First-principles data

| Compound | Space group | System | Functional | Result |
|---|---|---|---|---|
| ordered Hf0.5Ti0.5Se2 | P2/m, no. 10 | +1% (100) biaxial strain | LDA | density of states within about 0.2 eV of the Fermi energy 0.259 states/eV per atom; strain energy per atom 1.702 meV per atom; ⟨σ∥⟩ (tension positive) 1.364 GPa |
| CaIrSi3 | I4mm, no. 107 | - | HSE12s | density of states within about 0.2 eV of the Fermi energy 0.318 states/eV per atom |
| TiRu2AgAl2 | Cmmm | on the lattice of TiRu2RhAl2 | PBEsol | density of states within about 0.2 eV of the Fermi energy 0.547 states/eV per atom; orientationally averaged unscreened plasma frequency 4.399 eV; product of resistivity and electron mean free path, averaged over directions 11.39 10⁻¹⁶ Ω m² |
| Zr2RuVN4 | P3m1, no. 156 | - | LDA | density of states within about 0.2 eV of the Fermi energy 0.511 states/eV per atom |